[r²SCAN] amorphous ternary oxide containing indium and gallium in a mole ratio of 1 to 5, Ga atom (bonded to 6 O at 1.88 to 2.24 Å), pristine structure from quench run 8 (remark: such values missed their lab check; a learned potential made the glass): ⁷¹Ga quadrupole coupling C_Q (eQV_zz/h) = -22.8 MHz, quadrupolar asymmetry = 0.33
[r²SCAN] amorphous In-Ga-Zn oxide (In:Ga:Zn = 1:2:1), Ga atom (bonded to 4 O; 2.86 Å from the defect) at interstitial H (charge +1; as a hydroxyl; nearest metals Ga at 2.3 Å, Ga at 2.4 Å, In at 2.8 Å, Ga at 2.9 Å and In at 3.0 Å) (remark: such values missed their lab check; a learned potential made the glass; includes a lasting rearrangement of the glass): ⁷¹Ga quadrupole coupling C_Q (eQV_zz/h) = -14.7 MHz, quadrupolar asymmetry = 0.62
[r²SCAN] amorphous Ga-Zn oxide (Ga:Zn = 5:1), Ga atom (neighbours O at 1.84, 1.84 and 1.87 Å; H at 1.55 Å; nearest metal Ga at 2.78 Å; 1.55 Å from the defect) at an O vacancy holding two H (charge 0; as two H on metals; the missing O was bonded to 3 Ga; nearest metals Ga at 1.7 Å, Ga at 1.9 Å, Ga at 2.3 Å, Ga at 3.3 Å and Ga at 3.4 Å) (remark: such values missed their lab check; a learned potential made the glass): ⁷¹Ga quadrupole coupling C_Q (eQV_zz/h) = -27.5 MHz, quadrupolar asymmetry = 0.69
[r²SCAN] amorphous mixed oxide of indium, gallium and zinc in the atomic proportions 2:3:1, Ga atom (bonded to 4 O at 1.84 to 1.87 Å) (the lower in coupling of 2 such), pristine structure from quench run 5 (remark: such values missed their lab check; a learned potential made the glass): ⁷¹Ga quadrupole coupling C_Q (eQV_zz/h) = -12.4 MHz, quadrupolar asymmetry = 0.34
[r²SCAN] amorphous mixed oxide of indium, gallium and zinc in the atomic proportions 1:4:1, Ga atom (bonded to 4 O at 1.80 to 1.88 Å), pristine structure from quench run 5 (remark: such values missed their lab check; a learned potential made the glass): ⁷¹Ga quadrupole coupling C_Q (eQV_zz/h) = -16.9 MHz, quadrupolar asymmetry = 0.30
[LAK on r2SCAN geometries] amorphous ternary oxide containing indium and gallium in a mole ratio of 1 to 2, Ga atom (bonded to 5 O; to 4 O without the defect; 3.91 Å from the defect) at interstitial H (charge -1; as H on metal; nearest metals Ga at 1.7 Å, In at 1.9 Å, Ga at 3.0 Å, Ga at 3.3 Å and In at 3.3 Å) (remark: such values missed their lab check; a learned potential made the glass; usually not the lowest form at this charge): ⁷¹Ga quadrupole coupling C_Q (eQV_zz/h) = -21.8 MHz
[r²SCAN] amorphous ternary oxide containing gallium and zinc in a mole ratio of 2 to 1, Ga atom (neighbours O at 1.88, 1.89 and 1.98 Å; H at 1.55 Å; nearest metal Ga at 3.02 Å; 1.55 Å from the defect) at interstitial H (charge -1; as H on metal; nearest metals Ga at 1.6 Å, Ga at 3.3 Å, Ga at 3.4 Å, Ga at 3.5 Å and Ga at 3.5 Å) (remark: such values missed their lab check; a learned potential made the glass; usually not the lowest form at this charge; the sign means little, as η is near 1): ⁷¹Ga quadrupole coupling C_Q (eQV_zz/h) = 36.1 MHz, quadrupolar asymmetry = 0.89
[r²SCAN] amorphous ternary oxide containing indium and gallium in a mole ratio of 2 to 1, Ga atom (neighbours O at 1.82, 1.85, 2.09 and 2.10 Å; H at 1.55 Å; nearest metal In at 3.20 Å; 1.55 Å from the defect) at an O vacancy holding one H (charge -1; as H on metal; the missing O was bonded to 1 In and 2 Ga; nearest metals Ga at 1.7 Å, Ga at 1.9 Å, In at 1.9 Å, In at 3.2 Å and In at 3.3 Å) (remark: such values missed their lab check; a learned potential made the glass; it may ionize in a larger cell; metals trap two of the electrons, and in HSE06 such forms are almost never as stable as charge +1): ⁷¹Ga quadrupole coupling C_Q (eQV_zz/h) = -33.9 MHz, quadrupolar asymmetry = 0.76